DFT results

crystal & space group & case & theory & remark & result \\
\hline
Cl1 F5 Pb2 & I4mm & - & r2SCAN & doubtful: the cell and its end members may not have kept one structure & alloy formation enthalpy from the Fm-3m parent compounds PbF₃ and PbCl₃ -6.361 meV/atom \\
ordered ZnS₀.₅Se₀.₂₅Te₀.₂₅ & P3m1 & - & M11 & - & calculated direct gap E_g,dir 5.985 eV \\
F2 Ti1 & R3m & - & HSE06+D3 & without LO-TO splitting & highest optical phonon frequency at Γ 593 cm⁻¹ \\
Hf1 Mn3 P2 & I4mm & - & PBEsol & - & speed of sound (shear waves, polycrystal) 3.282 km s⁻¹; Debye temperature from elastic constants 463.3 K \\
F6 Pd1 Zn1 & R-3 & - & PBEsol+DMFT & - & maximum PM-phase persistent d-shell moment 0.069 μ_B; largest instantaneous d-shell magnetic moment 1.015 μ_B \\
MgCd3SeTe3 & P3m1 & +1.5% uniaxial strain along [11-20] & r2SCAN & - & mean atomic volume 33.4 Å³ per atom \\
Hf2ZrS2Se4 & P3m1 & - & GW (G0W0@PBEsol) & - & calculated direct gap E_g,dir 1.931 eV \\
As1 Sb1 Sr3 & Pmmn & on the lattice of Sr3AsBi & evGW@r²SCAN & - & calculated band gap 1.41 eV \\